Pb3SrTe4 (space group Pm-3m, cubic) by GGA-PBE (remark: doubtful) → mixing energy relative to SrTe and PbTe in the Fm-3m structure 8.357 meV atom⁻¹
Sr3PbTe4 (space group Pm-3m) by WC (remark: doubtful: it includes the strain energy of another functional's geometry) → mixing energy relative to SrTe and PbTe in the Fm-3m structure 12.77 meV atom⁻¹